Calculated properties

| Compound | Symmetry | Case | Method | Remark | Result |
|---|---|---|---|---|---|
| Ta₂MoSe₄Te₂ | P3m1, #156 | - | HSE12s+SOC | - | density of states within about 0.2 eV of the Fermi level 0.408 states/eV per atom |
| BaSn | P6₃/mmc, #194 | - | HSE06 hybrid DFT | doubtful | density of states within about 0.2 eV of the Fermi level 0.757 states/eV per atom; mean Fermi velocity 6.419 10⁵ m/s |
| Ti₃Pd₅ | P4/mmm, #123 | -1.2% uniaxial strain along [100] | r2SCAN meta-GGA | - | density of states within about 0.2 eV of the Fermi level 0.639 states/eV per atom; energy relative to the unstrained cell 0.454 meV/atom; uniaxial stress, positive in tension -0.697 GPa |
| PdNi₃B₂ | Fmm2, #42 | +1% uniaxial strain along [100] | DFT (PBEsol) | - | density of states within about 0.2 eV of the Fermi level 0.565 states/eV per atom; energy relative to the unstrained cell 0.646 meV/atom; uniaxial stress, positive in tension 2.481 GPa |
| Ni₄PtAl₃ | P4/mmm, #123 | - | HSE12 | - | density of states within about 0.2 eV of the Fermi level 0.246 states/eV per atom |
| CoAsS3 | C2/m | on the lattice of CoPS3 | DFT-LDA | - | density of states within about 0.2 eV of the Fermi level 0.132 states/eV per atom |
| CsCl-type TiRu | - | +1.5% uniaxial strain along [111] | v2-sregTM | - | density of states within about 0.2 eV of the Fermi level 0.244 states/eV per atom; mean Fermi velocity 7.113 10⁵ m/s |
| MgRu₄Ga₃ | R-3m, #166 | - | optB88-vdW | - | density of states within about 0.2 eV of the Fermi level 1.034 states/eV per atom |